| Formula | Space group | Case | Theory | Remark | Bulk modulus [GPa] | experiment |
|---|---|---|---|---|---|---|
| face-centered cubic cobalt | - | - | PBEsol | - | 242 | bulk modulus 187 GPa (fcc) |
| L12 La3In | Pm-3m | - | rVV10 | - | 39 | - |
| GeHf5N8 | Pm | - | PET-MAD-S 1.6 (machine-learned potential) | - | 119 | - |
| ScGaSnO₅ | P2/m, no. 10 | - | SevenNet-l3i5 (machine-learned potential) | - | 136 | - |
| fcc palladium | - | - | AM05 | - | 207 | bulk modulus 190 GPa (298 K) |
| Mn₂Fe₄CdSn | R3̄m, no. 166 | - | MACE-MPA-0 (machine-learned potential) | - | 118 | - |
| AuCu3-type YIn₃ | - | - | optB88-vdW | - | 55 | - |
| Ge4SeSTe2 | P2/m | - | PBEsol | - | 62 | - |
| Sc | Im-3m | - | PBE | - | 54 | Sc (hcp, P63/mmc): bulk modulus 58.4 GPa (298 K) |
| In₃AlSbAs₃ | Pmm2, no. 25 | - | PET-MAD-S 1.6 (machine-learned potential) | - | 54 | - |
| wurtzite zinc oxide | P6₃mc, no. 186 | - | PBE | - | 130 | bulk modulus 138.9 GPa (zincite, polycrystal, 298 K, isothermal, 99% dense, ultrasonic interferometry) |
| Mn3Ir3Sn2 | P4mm | - | PET-OMat-S (machine-learned potential) | - | 124 | - |
| Hg₃SSeTe | P3m1, no. 156 | on the lattice of Cd3SSeTe | PBE | - | 47 | - |
| perovskite-type YRh3B | Pm-3m | - | PET-OMat-S (machine-learned potential) | - | 180 | - |
| B1 barium selenide | - | - | PBE+SOC | - | 38 | bulk modulus 39.6 GPa (298 K, isothermal) |
| BaPbHf₂O₆ | P4/mmm, no. 123 | - | SevenNet-0 (machine-learned potential) | - | 165 | - |
| CdS | P63mc | on the lattice of CdSe | PBE | - | 27 | unstrained CdS (wurtzite, P63mc): bulk modulus 62.7 GPa |
| Ga₃As₂Sb | I4̄m2, no. 119 | on the lattice of Al3As2Sb | PET-OMAD-S (machine-learned potential) | - | 54 | - |
| GaAlAsSb | P3m1 | - | PBE | - | 52 | - |
| Sc3In2N5 | R-3m | - | PET-OMAD-S+D3(BJ) (machine-learned potential) | - | 199 | - |
| 3C-silver | - | - | r²SCAN | - | 103 | bulk modulus 100.7 GPa (298 K, isothermal) |
| Au₂Ag₃In₃ | Pmm2, no. 25 | - | MACE-MPA-0 (machine-learned potential) | - | 65 | - |
| FePdCo₂ | P4/mmm, no. 123 | - | EAM (force field) | - | 166 | - |
| CoAgAl₂ | P4/mmm, no. 123 | - | MACE-MPA-0 (machine-learned potential) | not the ground state | 137 | - |
| LiHgPO₄ | Pnma, no. 62 | - | SevenNet-0 (machine-learned potential) | - | 66 | - |
| MnFeCo₃Pd₃ | P4mm, no. 99 | - | PET-OMat-S (machine-learned potential) | - | 154 | - |
| In₂O₂ClBr | Pmm2, no. 25 | - | SevenNet-0+D3(BJ) (machine-learned potential) | - | 27 | - |
| SnGe₂Si₃N₈ | Pm, no. 6 | - | PET-OMat-S (machine-learned potential) | - | 150 | - |
| Ga2Al2BP5 | R3m | - | GFN1-xTB (tight binding) | - | 81 | - |
| Mg4MoN4 | P-43m | - | PET-OMat-S (machine-learned potential) | - | 129 | - |
| TiNbAl6 | Cmmm | - | PET-MAD-S 1.6 (machine-learned potential) | - | 110 | - |
| GeTi₃O₈ | C2/m, no. 12 | - | PBEsol | - | 228 | - |